DFT results

Q: What does PBEsol give for a (110)-oriented Al2 C1 S1 surface in I-42d (t_film = 10.6 Å)?
A: The electron affinity is 3.9 eV.